Simulation summary

Within DFT-r2SCAN, Sc2Ni6Ge [C2/m, no. 12] is found to have an average distance between Ni and its 9 nearest neighbours of 2.501 Å.